First-principles data

With ωB97M-V//PBE0-D3(BJ), we obtain for the gas-phase reaction Hf(NHiPr)(NMe2)3 → HfH(NMe2)3 + HN=CMe2 (remark: not checked against measurements; the saddle lies below the separated products) a ΔH^‡(298 K), single step of 143.1 kJ/mol, an activation Gibbs energy ΔG‡ at 298 K and 1 bar for a single step of 149 kJ/mol, an activation Gibbs energy ΔG‡ at 500 K and 1 bar for a single step of 151 kJ/mol and an activation Gibbs energy ΔG‡ at 700 K and 1 bar for a single step of 152 kJ/mol. With ωB97M-V//r²SCAN+rVV10, we obtain for the reaction [C2H2N3]* + Mo(CO)6 → [C2H2N3]Mo(CO)5* + CO at a full inhibitor layer of 1,2,4-triazole (bound by triazole + OH* → C2H2N3* + H2O; 2.7 per nm²), less one molecule per cell, on amorphous Al2O3 with 7.2 OH per nm² (1.11 nm² cell) (remark: not checked against measurements; an unconfirmed saddle; one patch of a glass that a learned potential made; the slab has a lower form) an apparent barrier (transition state vs. separated reactants) of 0.83 eV and a ΔE‡ (from the adsorbed state) of 1.52 eV. With r²SCAN+rVV10, we obtain for adsorption system of CO on hydroxylated HfO2(001) (monoclinic phase), 7.6 bridging OH nm^-2 (0.95 intact molecules per nm²) a min. d(C–Hf), adsorbate C to surface Hf of 2.52 Å and a maximum change in C–O bond length upon adsorption of -0.002 Å. With r²SCAN, we obtain for interstitial H in a Ti3AlC(001)/m-HfO2(001)/Ti3AlC(001) stack (in m-HfO2, 5.4 Å from the electrode surface plane at interface 1, areal density 7.5×10¹³ cm⁻²) (remark: one site in one model; only one void was searched; not checked against measurements) an E^f at E_F of the metal electrode, vs. H2 molecules of -0.09 eV. Calculations on Pca2₁ Hf0.5Zr0.5O2 with 6.25% Si on the cation sites ((001) thin film, in-plane biaxial strain -3%, one Hf15Zr15Si2O64 quasirandom supercell, homogeneous ferroelectric switching along the polar/spacer layer-exchange path) with GGA-PBEsol (remark: the same calculation in r2SCAN+rVV10 missed its lab check; real films switch at far lower fields) yield a theoretical intrinsic coercivity from the steepest slope of the polarization-reversal path, forward of 16.9 MV/cm and an E_c,int from the path's maximum slope, backward direction of 14.4 MV/cm. With HSE06 on r²SCAN geometries, we obtain for substitutional In on the Si site at the 90° Shockley partial dislocation in Si [Fd-3m] (Burgers vector 1/6⟨112⟩, line along ⟨110⟩, glide plane (111), core structure: glide set, with the double-period reconstruction, one defect per 15.4 Å of line) (remark: not checked against measurements) a ground-state charge of the core-segregated defect with E_F at the middle of the band gap of -1 e, a stable q (bulk site, E_F − E_V = E_g/2) of -1 e, a (0/-1) transition level above the bulk valence band maximum for the defect at the dislocation core of 0.13 eV and a bulk defect level (0/-1) above E_v of 0.13 eV. With HISS, we obtain for the oxygen vacancy after Cl addition in the near-interface region of Al2O3 (amorphous) on In2O3(001) (bixbyite) (0.1 Å from interface 1 on the amorphous Al2O3 side) (remark: one site in one model; includes a wider rearrangement of the stack; not checked against measurements) a detachment energy of chlorine as a free atom, with the charge state staying at +1 of 2.61 eV and a binding energy relative to an isolated Cl atom with the Fermi level at the conduction band minimum of bixbyite In2O3 (positive = bound) of 2.05 eV. With DD-PBE0 on r²SCAN+rVV10 geometries, we obtain for Sc-doped anatase TiO2 with 2 Sc on the Ti sublattice and 2 H at interstitial sites per 8 f.u. (lowest-energy configuration found, relaxed to zero stress, space group P-1) (remark: not checked against measurements) a theoretical band gap of 3.88 eV. With r²SCAN-D4/SMD//B3LYP-D4, we obtain for the aqueous cleavage of the Si-O bond of Si(CH3)3-OSi(OH)3 (a cluster model of a silylated oxide or low-k film) by H2SO4 (3 additional explicit water molecules, 1 M preassociated etchant, direct pathway without adduct formation) (remark: this method missed its lab check; the change with temperature is unreliable) a log10 of the reaction rate per bond in 1/s from the Eyring equation at 80 °C with the preassociated etchant complex at 1 M of -4.2 and a log10 of the reaction rate per bond in 1/s from the Eyring equation at 160 °C with the preassociated etchant complex at 1 M of -2.8. With transition-state theory on r²SCAN+rVV10, we obtain for (1-ethyl-1,4-cyclohexadiene)(ethylbenzene)ruthenium adsorbed on a full inhibitor layer of pyridine (bound by pyridine → pyridine*; 2.5 per nm²), less one molecule per cell, on clean Ru(0001) (lateral cell area: 1.57 nm²) (remark: not checked against measurements; with estimated vibrations) an activation energy of non-dissociative desorption at 250 °C (Arrhenius) of 1.69 eV, a log10 of the desorption prefactor of the molecularly adsorbed species in s⁻¹ at 250 °C of 18.6, a base-10 logarithm of the rate constant for desorption of the intact molecule in s⁻¹ at 150 °C of -1.6, a base-10 logarithm of the rate constant for desorption of the intact molecule in s⁻¹ at 250 °C of 2.3 and a base-10 logarithm of the rate constant for desorption of the intact molecule in s⁻¹ at 350 °C of 4.9. With LC-ωPBE-D3(BJ)/SMD//B3LYP-D4, we obtain for the aqueous cleavage of the Si-N bond of Si(OPO(OH)2)(OH)2-NHSiH3 (a cluster model of nitride in phosphoric acid) by acid hydrolysis with H3O⁺ (3 further explicit waters, etchant at 1 mol/L, associative path) (remark: this method missed its lab check; ωB97M-V's Si-N barriers are far below those from measured etch rates) a Gibbs free energy of activation ΔG‡ at 25 °C for the greatest climb from the reactants or any previously reached minimum of 23.6 kJ/mol and a log₁₀(k_TST/s⁻¹) per bond (25 °C, [etchant] = 1 M) of 8.7. With PBEsol ΔSCF on r²SCAN geometries, we obtain for a Li interstitial defect complexed with B on the Si site in low quartz (SiO2) (charge 0, atom: O with 1 B at 1.52 Å, 1 Si at 1.61 Å and 1 Li at 1.87 Å, 1.5 Å from the defect) (remark: such values missed their lab check) an O 1s core-level shift relative to the perfect crystal of -0.57 eV.